Calculated properties

formula & system & theory & remark & segregation energy from its most stable site in bulk W (negative if bound) (most stable site) [eV] \\
\hline
F at the Σ5 symmetric tilt GB in bcc W with boundary plane (210) and tilt axis [001] & number of solute atoms per unit GB area = 1.11 nm⁻² & r2SCAN & this method missed its lab check & -3.45 \\